We ran r2SCAN meta-GGA on one N atom captured by the Ni monovacancy in Ni3 Si1 [Pm-3m] (N at a site neighboring 5 Ni) and found that its shortest N-Ni distance is 1.78 Å and its distance of N from the nearest ideal Ni site (a vacated one) is 1.60 Å.